ZnLaYAl [F-43m] by DFT-HSE06 → elastic constant C44 55.12 GPa, Poisson's ratio (Hill average) 0.219, longitudinal speed of sound in a polycrystal 4.566 km/s, transverse speed of sound in a polycrystal 2.738 km/s, elastic Debye temperature 306.4 K
rhombohedral Cd$_2$O$_6$SrTe [R$\bar{3}$] by MACE-MPA-0+D3(BJ) (machine-learned potential) → elastic constant C44 50.31 GPa, Poisson's ratio (Hill average) 0.292, longitudinal speed of sound in a polycrystal 5.293 km/s, transverse speed of sound in a polycrystal 2.867 km/s, elastic Debye temperature 393.6 K
tetragonal ordered Sn$_{0.25}$Ge$_{0.75}$Se$_2$ [P$\bar{4}$] by PET-MAD-S 1.6 (machine-learned potential) → elastic constant C44 21.12 GPa, Poisson's ratio (Hill average) 0.240, longitudinal speed of sound in a polycrystal 2.775 km/s, transverse speed of sound in a polycrystal 1.624 km/s, elastic Debye temperature 174.6 K
hexagonal AgZn$_5$ [P$\bar{6}$2m] by MACE-MPA-0 (machine-learned potential) → elastic constant C44 26.74 GPa, Poisson's ratio (Hill average) 0.361, longitudinal speed of sound in a polycrystal 3.571 km/s, transverse speed of sound in a polycrystal 1.664 km/s, elastic Debye temperature 225.2 K
platinum (Pt) by DFT-PBEsol → elastic constant C44 77.91 GPa, Poisson's ratio (Hill average) 0.395, longitudinal speed of sound in a polycrystal 4.180 km/s, transverse speed of sound in a polycrystal 1.742 km/s, elastic Debye temperature 237.8 K; vs measured: C44 76.5 GPa (fcc), Poisson's ratio 0.39 (298 K, annealed), longitudinal speed of sound 3.96 km/s (polycrystal, 293 K), transverse speed of sound 1.67 km/s (polycrystal, 293 K), Debye temperature 220 K (298 K, calorimetric, from heat capacity)
Mg2WAu3 [P4/mmm] by MACE-MPA-0 (machine-learned potential) → elastic constant C44 70.32 GPa, Poisson's ratio (Hill average) 0.339, longitudinal speed of sound in a polycrystal 3.687 km/s, transverse speed of sound in a polycrystal 1.819 km/s, elastic Debye temperature 236.2 K
cubic AuMgPtSc [F$\bar{4}$3m] by DFT-r2SCAN → elastic constant C44 54.84 GPa, Poisson's ratio (Hill average) 0.355, longitudinal speed of sound in a polycrystal 4.005 km/s, transverse speed of sound in a polycrystal 1.899 km/s, elastic Debye temperature 245.0 K
trigonal GaIn$_2$PSb$_2$ [P3m1] by DFT-PBEsol → elastic constant C44 22.88 GPa, Poisson's ratio (Hill average) 0.287, Vickers hardness (empirical estimate) 3.853 GPa, longitudinal speed of sound in a polycrystal 3.978 km/s, transverse speed of sound in a polycrystal 2.174 km/s, elastic Debye temperature 233.8 K
cubic AlLa$_2$Mg [Fm$\bar{3}$m] by DFT-r2SCAN → elastic constant C44 42.32 GPa, Poisson's ratio (Hill average) 0.239, longitudinal speed of sound in a polycrystal 4.056 km/s, transverse speed of sound in a polycrystal 2.374 km/s, elastic Debye temperature 254.5 K
TiAuAl2 [P4/mmm] by SevenNet-0 (machine-learned potential) → elastic constant C44 31.90 GPa, Poisson's ratio (Hill average) 0.383, longitudinal speed of sound in a polycrystal 4.801 km/s, transverse speed of sound in a polycrystal 2.091 km/s, elastic Debye temperature 277.6 K
tetragonal AsCa$_2$NSr [P4/mmm] by PET-OMAD-S+D3(BJ) (machine-learned potential) → elastic constant C44 43.63 GPa, Poisson's ratio (Hill average) 0.171, longitudinal speed of sound in a polycrystal 5.930 km/s, transverse speed of sound in a polycrystal 3.737 km/s, elastic Debye temperature 440.4 K
RbBrF2 [R-3m] by DFT-HSE06 → elastic constant C44 -0.13 GPa
SrCa2LaIr [P4/mmm] by PET-OMat-S (machine-learned potential) → elastic constant C44 15.87 GPa, Poisson's ratio (Hill average) 0.265, longitudinal speed of sound in a polycrystal 3.621 km/s, transverse speed of sound in a polycrystal 2.049 km/s, elastic Debye temperature 203.2 K
hexagonal GaPtSr [P$\bar{6}$m2] by PET-OMAD-S (machine-learned potential) → elastic constant C44 22.09 GPa, Poisson's ratio (Hill average) 0.360, longitudinal speed of sound in a polycrystal 3.330 km/s, transverse speed of sound in a polycrystal 1.558 km/s, elastic Debye temperature 182.0 K
CuZnAs [P63mc] by PET-MAD-S 1.6 (machine-learned potential) → elastic constant C44 18.44 GPa, Poisson's ratio (Hill average) 0.320, longitudinal speed of sound in a polycrystal 4.389 km/s, transverse speed of sound in a polycrystal 2.256 km/s, elastic Debye temperature 287.6 K
rhombohedral IPb$_2$Sb [R$\bar{3}$m] by DFT-PBEsol → elastic constant C44 26.86 GPa, Poisson's ratio (Hill average) 0.283, longitudinal speed of sound in a polycrystal 2.754 km/s, transverse speed of sound in a polycrystal 1.514 km/s, elastic Debye temperature 154.0 K